DFT results

The (0 0 1) surface of orthorhombic inverse perovskite OSiSr3 (7.0 Å thin film) was studied in HSE, where its surface energy equals 0.6 J/m².
The (001) surface of Mo3Al2C (space group P4132) (3.4 Å film) was studied in HSE (remark: doubtful: it includes the strain energy of another functional's geometry), where its surface energy equals 2.6 J/m².
Within r²SCAN, the (1 1 0) surface of AuCaLaPd (space group No. 216) (10.2 Å thin film) is found to have a surface energy of 0.8 J/m².
The (0 1 0) surface of C5Ti3V2 (space group No. 12) (8.4 Å thin film) was studied in HSE (remark: doubtful: it includes the strain energy of another functional's geometry), where its surface energy equals 1.5 J/m².
Within HSE, the (010) surface of ZrSnO4 (space group C2/c) (10.6 Å film) is found to have a surface energy of 0.7 J/m².
The (1 0 0) surface of GeSc5Se5 (space group No. 12) (17.1 Å thin film) was studied in GGA-PBEsol, where its surface energy equals 1.4 J/m².
Within r²SCAN, the (11-20) surface of La6Co2Pd (space group P-31m) (10.4 Å film) is found to have a surface energy of 0.8 J/m².
The (100) surface of RbNbAsO5Cl (space group P4/nmm) (6.7 Å film) was studied in r²SCAN, where its surface energy equals 0.4 J/m².
Within PET-OMat-S (machine-learned potential), the (010) surface of IrGeP (space group Pmn21) (10.8 Å film) is found to have a surface energy of 1.8 J/m².
Within TPSS, the (001) surface of CdTe (space group Pnma) (7.7 Å film) (remark: doubtful: it includes the strain energy of another functional's geometry) is found to have a surface energy of 0.0 J/m².
The (1 0 0) surface of Ge2Ni7Si (space group No. 139) (7.2 Å thin film) was studied in PET-OMat-S (machine-learned potential), where its surface energy equals 1.4 J/m².
The (1 1 0) surface of CrMo2W (space group No. 99) (6.5 Å thin film) was studied in r²SCAN+rVV10, where its surface energy equals 3.6 J/m².
Within PBEsol+D3(BJ), the (100) surface of SrTe3 (space group P-421m) (3.9 Å film) is found to have a surface energy of 0.7 J/m².
The (1 1 0) surface of AlIrRuZr (space group No. 216) (8.8 Å thin film) was studied in HSEsol (remark: doubtful: it includes the strain energy of another functional's geometry), where its surface energy equals 2.8 J/m².
Within r²SCAN, the (1 0 1) surface of Ge2Ni2Sr (space group No. 139) (15.3 Å thin film) is found to have a surface energy of 1.0 J/m².
The (1 0 0) surface of InTaO4 (indium tantalate) (space group No. 65) (6.8 Å thin film) was studied in r²SCAN+D3(BJ)-ATM, where its surface energy equals 2.0 J/m².